DD-RSH-CAM run on zinc blende AlAs, Sn at the Al position finished: minimum Sn–As interatomic distance in charge state +1 = 2.58 angstrom, distance of the Sn atom from the lattice site, charge +1 = 0.04 angstrom, minimum Sn–As interatomic distance in charge state -1 = 2.63 angstrom, distance of the Sn atom from the lattice site, charge -1 = 1.14 angstrom
DD-RSH-CAM run on zinc blende BAs, Sn at the B position (remark: this charge state isn't settled) finished: minimum Sn–As interatomic distance in charge state 0 = 2.42 angstrom, distance of the Sn atom from the lattice site, charge 0 = 0.03 angstrom
DD-RSH-CAM run on As2Se3 [C2/m], Sn at the Se position, on the 4i site with 3 As neighbours at a mean 2.64 Å finished: minimum Sn–As interatomic distance in charge state 0 = 2.75 angstrom, distance of the Sn atom from the lattice site, charge 0 = 0.25 angstrom, minimum Sn–As interatomic distance in charge state -2 = 2.71 angstrom, distance of the Sn atom from the lattice site, charge -2 = 0.23 angstrom